{"formula": "monoclinic HfO2", "case": "Ti–Sn complex (Ti_Hf–Sn_Hf), spin-1/2 center with charge -1 and roughly C1 symmetry", "xc": "HSE06 hybrid DFT", "net unpaired spin on all hafnium atoms combined [electrons]": 0.02, "net unpaired spin on all oxygen atoms combined [electrons]": 0.08, "net unpaired spin on all tin atoms combined [electrons]": 0.00, "net unpaired spin on all titanium atoms combined [electrons]": 0.90}